Simulation summary

* Ga grain boundary diffusion along the Σ9 (221)[1$\bar{1}$0] symmetric tilt boundary in fcc Al: PBEsol (remark: the same calculation in r2SCAN missed its lab check) migration barrier of the pair of substitutional Ga and a vacancy on Al sites (along [1-10]) 0.24 eV, migration barrier of the pair of substitutional Ga and a vacancy on Al sites (along [11-4]) 0.24 eV, migration barrier of the Ga interstitial or interstitialcy (along [1-10]) 0.36 eV, migration barrier of the Ga interstitial or interstitialcy (along [11-4]) 0.62 eV